Simulation summary

Bi2Si3O9 (space group P63/m, no. 176), Si-site P, optimal growth conditions for forming the defect by r²SCAN with HSE06 band edges -> formation energy with Fermi level in mid gap 0.42 eV
Cd2B2O5 (space group P-1, no. 2), O-site F, 2i site at (0.26, 0.29, 0.52), under the growth conditions most favorable for the defect by r²SCAN with HSE06 band edges -> formation energy with Fermi level in mid gap 0.23 eV